First-principles data

Crystal  Case  Theory  Remark  Result
V-substituted SnO2 (P42/mnm, Sn-site dopant fraction x = 4.17%, N_V = 1.1×10²¹ cm⁻³)  periodic charge-neutral doping, pristine r2SCAN lattice constants, SOC not included  LAK on r2SCAN geometries  not checked against measurements; one dopant per cell can't show mixed charge states  free carriers per dopant in the host bands 0.00
Zn2SnO4 (P4122) with 12.5% of the Zn sites occupied by Ge (3.1×10²¹ cm⁻³)  neutral impurity under periodic boundary conditions, site surrounded by 4 O, site-symmetry group 2, cell held at the undoped r2SCAN lattice, without spin-orbit coupling  r2SCAN  not checked against measurements; another form is close in energy, and other methods may prefer it; one dopant per cell can't show mixed charge states  free carriers per dopant in the host bands 0.00
S-substituted InGaZnO4 (R3m, 2.78% of the O sublattice, 1.4×10²¹ cm⁻³)  Ga and Zn each in their own layers, supercell of neutral dopants, m dopant site with 1 Ga and 3 Zn nearest neighbors, lattice constants from undoped r2SCAN, SOC not included  HSE06 on r2SCAN geometries  not checked against measurements; another form is close in energy, and other methods may prefer it  free carriers per dopant in the host bands 0.00; theoretical minimum filled-to-empty band gap E_gap of the doped material across the Brillouin-zone sampling points 2.603 eV
InAs (F-43m) with N replacing 3.12% of the As atoms (5.6×10²⁰ cm⁻³)  periodically arranged neutral impurities, cell dimensions from r2SCAN+rVV10 for the undoped crystal, no spin-orbit interaction  LAK on r2SCAN geometries  not checked against measurements  free carriers per dopant in the host bands 0.00
3C-SiC (F-43m) with Pb on 1.56% of the Si sites (7.6×10²⁰ cm⁻³)  periodic array of neutral dopants, at the undoped r2SCAN lattice, no spin-orbit coupling  LAK on r2SCAN geometries  not checked against measurements  free carriers per dopant in the host bands 0.00
3C-SiC (F-43m) with Tl on 3.12% of the C sites (1.5×10²¹ cm⁻³)  periodic array of neutral dopants, at the undoped r2SCAN lattice, no spin-orbit coupling  TASK on r2SCAN geometries  not checked against measurements; one dopant per cell can't show mixed charge states  free carriers per dopant in the host bands 0.00
2H-WSe2 (P63/mmc) with F on 2.08% of the Se sites (6.7×10²⁰ cm⁻³)  bulk layered crystal, periodic array of neutral dopants, at the undoped r2SCAN+rVV10 lattice, site symmetry m, no spin-orbit coupling  r2SCAN on r2SCAN+rVV10 geometries  not checked against measurements; another form is close in energy, and other methods may prefer it; one dopant per cell can't show mixed charge states  free carriers per dopant in the host bands 0.00
GaAlAs2 (P-4m2) with C on 3.12% of the Ga sites (3.4×10²⁰ cm⁻³)  ordered alloy, periodic array of neutral dopants, at the undoped r2SCAN lattice, no spin-orbit coupling  LAK on r2SCAN geometries  not checked against measurements; one dopant per cell can't show mixed charge states  free carriers per dopant in the host bands 0.00
β-Ga2O3 (space group C2/m) doped with 1.6×10²¹ cm⁻³ V (4.17% substitution on the Ga sublattice)  periodic supercell, dopant charge state q = 0, site next to 6 O, undoped r2SCAN cell parameters, site point group m, SOC not included  HSE06 on r2SCAN geometries  not checked against measurements; one dopant per cell can't show mixed charge states  free carriers per dopant in the host bands 0.00
In2O3 (Ia-3) with Se on 1.04% of the O sites (4.8×10²⁰ cm⁻³)  periodic array of neutral dopants, at the undoped r2SCAN lattice, no spin-orbit coupling  TASK on r2SCAN geometries  not checked against measurements  free carriers per dopant in the host bands 0.00
tin-doped diamond (Fd-3m, 1.56% of C sites substituted, 2.8×10²¹ cm⁻³)  periodic charge-neutral doping, pristine r2SCAN lattice constants, SOC not included  HSE06 on r2SCAN geometries  not checked against measurements  free carriers per dopant in the host bands 0.00; theoretical EC − EV of the undoped host 5.295 eV
4H-SiC (space group P6₃mc) in which Mg replaces 2.78% of the C atoms (1.3×10²¹ cm⁻³)  periodic array of neutral dopants, site beside 4 Si (quasi-cubic), at the undoped r2SCAN lattice, site symmetry 1, no spin-orbit coupling  LAK on r2SCAN geometries  not checked against measurements; another form is close in energy, and other methods may prefer it; one dopant per cell can't show mixed charge states  free carriers per dopant in the host bands 0.00
Sc-substituted GaN (P63mc, Ga-site dopant fraction 1.39%, dopant density 6.1×10²⁰ cm⁻³)  periodic charge-neutral doping, pristine r2SCAN lattice constants, SOC not included  TASK on r2SCAN geometries  not checked against measurements  free carriers per dopant in the host bands 0.00
SiGe (F-43m) with O replacing 1.56% of the Ge atoms (3.7×10²⁰ cm⁻³)  ordered alloy, periodic array of neutral dopants, at the undoped r2SCAN lattice, site symmetry mm2, no spin-orbit coupling  LAK on r2SCAN geometries  not checked against measurements; one dopant per cell can't show mixed charge states  free carriers per dopant in the host bands 0.00
InSb (F-43m) with Al replacing 3.12% of the In atoms (4.5×10²⁰ cm⁻³)  periodically arranged neutral impurities, cell dimensions from r2SCAN+rVV10 for the undoped crystal, no spin-orbit interaction  HSE06 on r2SCAN geometries  not checked against measurements  free carriers per dopant in the host bands 0.00; theoretical EC − EV of the undoped host 0.317 eV; theoretical minimum filled-to-empty band gap E_gap of the doped material across the Brillouin-zone sampling points 0.337 eV
C-doped GaAlAs2 (P-4m2, 1.4×10²¹ cm⁻³, 12.5% of Al sites substituted)  ordered alloy supercell, periodic charge-neutral doping, pristine r2SCAN lattice constants, SOC not included  TASK on r2SCAN geometries  not checked against measurements; one dopant per cell can't show mixed charge states  free carriers per dopant in the host bands 0.00